{"formula": "Ge2BiGaS5", "sg": "P3m1, trigonal", "case": "under 6 GPa pressure", "xc": "r²SCAN+rVV10", "volume [Å³ per atom]": 19.1}
{"formula": "In2GaSb3S9", "case": "2D form", "xc": "GGA-PBEsol", "remark": "doubtful", "ionization potential [eV]": 5.58}
{"formula": "In6AlP7", "sg": "I-4m2, tetragonal", "xc": "GFN1-xTB (tight binding)", "lowest optical phonon at the zone centre (negative if imaginary) [cm⁻¹]": 38.84}
{"formula": "AuBiNF", "sg": "P3m1", "xc": "PET-MAD-S 1.6 (machine-learned potential)", "remark": "doubtful: it includes the strain energy of another functional's geometry", "energy of formation [eV per atom]": 0.13}